wurtzite magnesium telluride (P6<sub>3</sub>mc, no. 186) by Boltzmann equation in r2SCAN+rVV10 => coherence fraction κ<sub>C</sub>/(κ<sub>P</sub> + κ<sub>C</sub>) at 300 K from r2SCAN BTE calculations 0.24 %, κ<sub>lat</sub> anisotropy (most conductive over least conductive direction) at T = 300 K in r2SCAN with a dispersion correction 1.2, smallest principal value of the lattice thermal conductivity tensor at 300 K from r²SCAN with van der Waals interactions 12.61 W/m-K, mean phonon Γ/ω (r2SCAN+vdW, 300 K) 0.9 %, r2SCAN BTE lattice thermal conductivity at 300 K, averaged over x, y and z 13.44 W/m-K